Within DFT (r2SCAN), GaLaNi2 (space group R-3m, rhombohedral) is found to have an unscreened intraband plasma energy of 4.84 eV, a minimum Drude plasma frequency over polarization directions of 3.77 eV, a lowest bulk plasmon energy of 12.66 eV, a localized surface plasmon resonance quality factor −ε1/ε2 at 633 nm of 0.26, a solar absorptance αs (opaque) of 40 % and a fraction of daylight transmitted by a 10-nm-thick film of 29 %.
CoAuSe4 (space group P2/m) was studied in DFT (r2SCAN), where its Co 3d PDOS at EF (states/eV/Co atom) equals 0.12, its Au 5d PDOS at EF (states/eV/Au atom) equals 0.037 and its Se 4p PDOS at EF (states/eV/Se atom) equals 0.046.
HgFePuO6 (space group P-31c) was studied in r2SCAN+U, where its hull distance equals 191 meV per atom and its ρ equals 8.29 g cm⁻³.
MnCo3Ga2 (space group Cmmm) was studied in DFT (r2SCAN), where its ρ × λ (worst axis) equals 68.4 ×10⁻¹⁶ Ω m².